With DFT-HSE06, we obtain for a neutral iridium interstitial in orthorhombic Sr2IrGe [Amm2, no. 38] (supercell size: 32 atoms, reference: pure elements) (remark: doubtful: it includes the strain energy of another functional's geometry) a formation energy of 1.45 eV. Calculations on orthorhombic Ga6AlCN6 [C222_1, no. 20] (well-separated dopants) with PBEsol0 (remark: doubtful: the moment doesn't fit the electron count, so bands are partly filled on this k-mesh) yield a calculated widest gap near the Fermi level of 2.617 eV, a calculated gap between filled and empty levels of 0.000 eV, a net spin moment of the cell of 0.667 μB and a largest spin moment on one atom of 0.146 μB.